Calculated properties

PBEsol on rescaled r2SCAN geometries run on one carbon atom introduced into the amorphous TaN structure, no ZPVE, mean of per-cell values (remark: not checked against measurements; the glass itself settled at a site, which makes this unsure; a most stable site has a host atom moved to another place, and a lower one may have been missed; a learned potential made the glass) finished: solution energy at the most stable site (per atom, from diamond) = -0.87 eV
DFT-r2SCAN run on InGaZnO4 (R3m) with Tl on 6.25% of the Ga sites (7.7×10²⁰ cm⁻³), crystal with Ga and Zn in separate layers, periodic array of neutral dopants, at the undoped r2SCAN lattice (remark: not checked against measurements) finished: mean linear lattice strain if the cell were freed = 0.316 %, lattice strain along c if the cell were freed = 0.174 %, lattice strain perpendicular to c if the cell were freed = 0.387 %, linear lattice strain per dopant density = 4.12 Å³, computed change in the band gap from the dopants' lattice strain alone = -0.033 eV
r2SCAN molecular dynamics run on bare Si(100), with buckled dimers (p(2×2)), one impact of a neutral 50 eV Kr atom, incident along the normal, on a line that passes 1.79 Å from Si at the top and 0.84 Å from Si 1.4 Å below the top, slab at 0 K, depths below the host's highest atom, negative above it (remark: one trajectory, not a mean) finished: gain in potential energy (at 38.1 fs) = 12.73 eV, gain in potential energy (at 39.6 fs) = 12.96 eV, gain in potential energy (at 116.7 fs) = 31.86 eV, gain in potential energy (at 314.7 fs) = 29.52 eV, gain in potential energy (at 524.7 fs) = 25.49 eV, gain in potential energy (at 704.7 fs) = 18.68 eV
r2SCAN+rVV10 with HSE06 band edges + a hydrogenic model with r2SCAN's band mass run on rhombohedral Bi2Te3 in R-3m, Zn on Bi's site (remark: spin-orbit coupling matters here, and is left out; this method missed its lab check) finished: transition level above valence band (0/-1) = 0.00 eV, transition level below conduction band (0/-1) = 0.84 eV
DFT-r2SCAN run on heavily S-doped 4H-SiC (P6_3mc) with 6.25% substitution on the C sublattice (3.0×10²¹ cm⁻³), ordered array of neutral impurities on hexagonal (h) sites, 4 nearest-neighbor Si, pure host's r2SCAN lattice, local symmetry 3m, spin-orbit coupling neglected (remark: not checked against measurements; the structure may be peculiar to so small a cell; another form is close in energy, and other methods may prefer it; one dopant per cell can't show mixed charge states) finished: number of free carriers per dopant in the host's bands = 0.00
DFT-r2SCAN run on amorphous oxide with a metal composition of In:Ga:Zn = 10:1:1, In atom (bonded to 5 O; 3.97 Å from the defect) at interstitial H (charge -1; as H on metal; nearest metals In at 1.9 Å, In at 2.2 Å, Ga at 2.9 Å, Zn at 2.9 Å and In at 3.1 Å) (remark: not checked against measurements; a learned potential made the glass; usually not the lowest form at this charge; without the cell's charged background, about 0.2 eV higher per unit of positive charge; with the core hole its sign may differ) finished: initial-state In 1s binding-energy shift (relative to its element's mean in the defect-free film) = 0.10 eV, initial-state In 1s binding-energy shift (relative to the same atom without the defect) = 0.04 eV
DFT-r2SCAN run on Pt diffusion in bulk fcc Ir (remark: this method missed its lab check) finished: energy of the substitutional Pt above the most stable state of Pt there = 0.00 eV, energy of the pair of substitutional Pt and a vacancy on Ir sites above the most stable state of Pt there = 1.50 eV
DFT-HSE06 run on alpha-quartz SiO₂, complex of Zr replacing Si and a Cu interstitial, charge +2, spin 1/2, about C1 symmetry, nucleus: Cu with 4 O at 1.88 to 2.28 Å, part of the defect and with the most spin finished: net spin on the atom (in its Voronoi cell) = 0.776 electrons, net s spin on the atom (in its PAW sphere) = 0.019 electrons, net p spin on the atom (in its PAW sphere) = 0.001 electrons, net d spin on the atom (in its PAW sphere) = 0.758 electrons
harmonic transition-state theory on rev-vdW-DF2 run on the reaction TiCp2* → Ti(Cp)* + (Cp)* on Si-terminated TiSi(210) (axes b < c < a) (remark: this method missed its lab check on barriers; the surface itself rearranges; DFT didn't follow the whole path) finished: log10 of the forward rate constant in s⁻¹ (200 °C) = 5.5, log10 of the forward rate constant in s⁻¹ (300 °C) = 6.9, log10 of the forward rate constant in s⁻¹ (400 °C) = 7.9
DFT-HSE06 run on GaAs, complex of Be replacing Ga and a Ga vacancy, total magnetic moment 3 μB for q = -1 and 2 μB for q = -2, metastable configuration at q = -1 (remark: the spin is unsure; the pair isn't bound at some charges) finished: mass-weighted displacement ΔQ between the charge states (-1/-2) = 2.86 amu^½ Å, largest displacement of an atom between the charge states (-1/-2) = 0.14 Å
rev-vdW-DF2 run on adsorbed atomic I on Ni/Si-terminated, (111)-oriented NiSi predosed with O to a coverage of 10.4 × 10¹⁴ atoms/cm², slab area 1.54 × 10⁻¹⁴ cm² per cell (remark: the surface itself rearranges; the layer rearranges into a lower form than its reference; the layer has a lower arrangement that the search missed; may include a further rebuilding of the surface) finished: net Bader charge on the adsorbate = -0.26 e, work function change on adsorption = -0.14 eV, highest harmonic wavenumber of the adsorbate = 116 cm-1
PBE0-D3(BJ)/SMD//B3LYP-D4 run on reaction HF + SiH₃(OH) → SiH₂F(OH) + H₂ in aqueous solution, 1 M undissociated species in pure water, implicit solvent only (remark: checked against only a few measurements; the continuum hydrates HF too weakly) finished: Gibbs energy of reaction at 25 °C = -109.0 kJ/mol